Simulation summary

Formula; Case; Theory; Remark; Result
SiGe (F-43m) with N on 1.56% of the Si sites (3.7×10²⁰ cm⁻³); ordered alloy, periodic array of neutral dopants, at the undoped r2SCAN lattice, no spin-orbit coupling; DFT-r2SCAN; not checked against measurements; "theoretical mean energy of the in-gap dopant band (VBM = 0) 0.39 eV; theoretical energy of the in-gap impurity band bottom with respect to the valence band edge 0.00 eV; theoretical upper edge of the in-gap impurity band relative to the VBM 0.54 eV; fractional occupation of the impurity band in the band gap 50 %; N-projected weight of the in-gap impurity band 13 %; contribution of the atoms neighboring N to the in-gap impurity band 34 %"
indium arsenide; Sb dopant on an In site (Sb(In)), charge +2, no free-carrier scattering, 1e20 defects/cm³; r²SCAN + T-matrix and Boltzmann transport; "this method missed its lab check on dopants that give free carriers; the defect's scattering is probably a little low; the host's gap nearly or wholly closes in this functional"; "mean phonon relaxation rate due to defect scattering at 0.5 THz 0.013 ns⁻¹; mean phonon relaxation rate due to defect scattering at 1 THz 0.46 ns⁻¹; mean phonon relaxation rate due to defect scattering at 1.5 THz 34 ns⁻¹; mean phonon relaxation rate due to defect scattering at 2 THz 31 ns⁻¹"
a parallel bilayer of InSe in AbbA BccB stacking; under a vertical pressure of 8 GPa, sites lettered from the bottom, anions in capitals; r²SCAN+rVV10; not checked against measurements; "interlayer distance between facing atomic planes 2.441 Å; electrostatic potential of the top vacuum region relative to the bottom one -0.4 mV; rigid-layer shear mode frequency 30.2 cm⁻¹; interlayer breathing mode frequency in the rigid-layer approximation 51.4 cm⁻¹; interlayer electrostatic potential difference (top minus bottom, averaged over each layer's atoms) 4.3 mV; areal density of electrons transferred from the bottom to the top layer 0.72 ×10¹² cm⁻²"
reaction O2* → 2 O* on Ru/Si-terminated CsCl-type RuSi(110) precovered with 13.4 O per nm²; 0.97 nm² cell; rev-vdW-DF2; "this method missed its lab check on clean surfaces' barriers; the surface itself rearranges; the layer rearranges into a lower form than its reference; the layer has a lower arrangement that the search missed; the layer rearranges into a higher form than its reference, and a lower one may exist; may include a further rebuilding of the surface; the path may rise further; only an estimate, as no saddle converged"; transition-state energy relative to the separately adsorbed products 3.75 eV